DFT results

PBEsol+D3(BJ) run on gallium aluminum arsenide (Ga2AlAs3) (space group Imm2), (010) surface, film thickness 12.2 Å finished: IP = 5.13 eV
hybrid DFT (HSE06) run on SSe3Zr2 (space group Cm), 2D slab, layer count 2 finished: calculated band gap Eg = 1.00 eV